compound & symmetry & functional & result \\
\hline
barium metaniobate (BaNb2O6) & P-31m, #162 & r2SCAN & single-crystal elastic constant C11 216 GPa; single-crystal elastic constant C12 123 GPa; single-crystal elastic constant C13 48.7 GPa; single-crystal elastic constant C33 91.4 GPa; single-crystal elastic constant C44 29.4 GPa; single-crystal elastic constant C15 17.6 GPa \\
RbTiBr3 & P-1, #2 & r2SCAN+U+rVV10 & single-crystal elastic constant C24 -0.3 GPa; single-crystal elastic constant C25 -0.2 GPa; single-crystal elastic constant C26 2.1 GPa; single-crystal elastic constant C34 -1.2 GPa; single-crystal elastic constant C35 1.9 GPa; single-crystal elastic constant C36 -0.1 GPa \\
In4Sn3O12 & P-1, #2 & r2SCAN & single-crystal elastic constant C44 81.3 GPa; single-crystal elastic constant C55 82.3 GPa; single-crystal elastic constant C66 89.4 GPa; single-crystal elastic constant C14 -10.8 GPa; single-crystal elastic constant C15 2.0 GPa; single-crystal elastic constant C16 14.5 GPa \\
Mg3Rh5 & Cmmm, #65 & r2SCAN & single-crystal elastic constant C11 193 GPa; single-crystal elastic constant C12 127 GPa; single-crystal elastic constant C13 140 GPa; single-crystal elastic constant C22 254 GPa; single-crystal elastic constant C23 74.4 GPa; single-crystal elastic constant C33 246 GPa \\